{"compound": "SiSbTe2S", "space_group": "P1", "method": "HSEsol", "remark": "doubtful: it includes the strain energy of another functional's geometry", "ΔH_mix relative to SiSbTe3 (R-3) and SiSbS3 (R-3) [meV per atom]": 11.79}